Simulation summary

Y3ZrO6 (P21/m) was studied in r²SCAN, where its bulk modulus B_0 equals 151 GPa.
BaSr2MgSi2O8 (P-3m1) was studied in HSE06 with spin-orbit coupling where it matters, at 300 K, where its m*_DOS,e (HSE06) equals 0.41 mₑ.